r²SCAN gives Al₂Pd₅La (I4/mmm, tetragonal) a formation energy from the elements of -0.90 eV/atom.

r2SCAN+rVV10 gives alpha-As2Te3 (C2/m) a formation energy from the elements of -0.01 eV/atom. As measured, As2Te3 (C2/m) has a formation enthalpy of -37.7 kJ/mol (monoclinic, 298.15 K).

r²SCAN gives CuPF6 (R-3) a formation energy from the elements of -2.36 eV/atom.

r2SCAN+rVV10 predicts that Cs₂PbC₁₄Bi₆ (Pm, monoclinic) has a formation energy from the elements of -0.06 eV/atom.

r2SCAN+U predicts that UCoSrBaO₆ (P2₁, monoclinic) has a formation energy from the elements of -2.94 eV/atom.

r²SCAN gives Zn(SH)2 (Fdd2) a formation energy from the elements of -0.49 eV/atom.

r²SCAN predicts that GaAsO₃ (Pnma, orthorhombic) has a formation energy from the elements of -1.49 eV/atom.

r²SCAN predicts that BeInSiN3 (Cc) has a formation energy from the elements of -0.90 eV/atom.

HSE06 predicts that Zn₃NiMgLi (P6₃mc, hexagonal) has a formation energy from the elements of -0.19 eV/atom.

r²SCAN gives YCa₂NaO₄ (I4₁/amd, tetragonal) a formation energy from the elements of -3.14 eV/atom.

r²SCAN predicts that Sc₅KS₆ (P3̄m1, trigonal) has a formation energy from the elements of -2.08 eV/atom.

r2SCAN+rVV10 predicts that IrSc₂SbI₂ (P3m1, trigonal) (nonmagnetic calculation) has a formation energy from the elements of -1.14 eV/atom.

HSE06 gives V₇TaAlGd₇O₃₂ (Fmm2, orthorhombic) a formation energy from the elements of -3.04 eV/atom.

r2SCAN+rVV10 predicts that Mg₃AsP (P3m1, trigonal) has a formation energy from the elements of -0.77 eV/atom.

r2SCAN+rVV10 predicts that C₃O₆BCl₃ (R3, rhombohedral) has a formation energy from the elements of -1.29 eV/atom.

LDA predicts that Bi₃Pd (I4/mmm, tetragonal) has a formation energy from the elements of -0.15 eV/atom.

PBEsol gives AlCa₄Si₃ (Imm2, orthorhombic) a formation energy from the elements of -0.50 eV/atom.

r2SCAN+rVV10 gives KRh2Sb2 (I4/mmm) a formation energy from the elements of -0.53 eV/atom.

HSE06 gives CuAlCl4 (P-42c) a formation energy from the elements of -1.36 eV/atom.

r²SCAN gives Ba₂(SO₄)₂·H₂O (P3₁, trigonal) a formation energy from the elements of -2.13 eV/atom.

r²SCAN predicts that NiCoSi (Pmc2₁, orthorhombic) has a formation energy from the elements of -0.41 eV/atom.

r²SCAN gives Li2HgAl2S5 (Cm) a formation energy from the elements of -1.19 eV/atom.

r²SCAN predicts that ScMnCoSbO₆ (R3, rhombohedral) has a formation energy from the elements of -2.14 eV/atom.

r²SCAN gives La2Pt2O5 (P42/m) a formation energy from the elements of -2.38 eV/atom.

r²SCAN predicts that LaLuB₂O₆ (Pmc2₁, orthorhombic) has a formation energy from the elements of -3.32 eV/atom.

r2SCAN+rVV10 predicts that FeZr4Ru3Te4 (Pm) has a formation energy from the elements of -0.52 eV/atom.

r²SCAN gives Ti₁₀CuN₈ (P1, triclinic) a formation energy from the elements of -1.56 eV/atom.

HSE06 gives SrMnO₃ (strontium manganite) (R3̄m, rhombohedral) a formation energy from the elements of -2.29 eV/atom.

r2SCAN+rVV10 predicts that Ga₃Zn₂Co₃ (C2/m, monoclinic) has a formation energy from the elements of -0.06 eV/atom.

r²SCAN predicts that NbTi₄N₅ (I4/m, tetragonal) has a formation energy from the elements of -1.79 eV/atom.

HSE06 predicts that AlKP₂ (P2₁2₁2₁, orthorhombic) has a formation energy from the elements of -0.61 eV/atom.

r2SCAN+rVV10 predicts that IrBa₃O₆ (P2₁/c, monoclinic) has a formation energy from the elements of -2.32 eV/atom.